Calculated properties

α-cristobalite SiO2(101) with 4.9 single silanols per nm², band of the O-H stretch of OH bonded to Hf (the 2nd highest in wavenumber of 3 such; one mode per cell) at the reacting site before the step Hf-O-H* + TiCl4 → Hf-O-TiCl3* + HCl (earlier: HfCl4 binds at O-H and loses Cl as HCl, then H2O replaces the grafted group's Cl with OH, releasing HCl (three times)), 1.6 nm² cell by PBEsol (remark: not checked against measurements) -> infrared intensity (per cell, field normal to the surface) 0.8 km/mol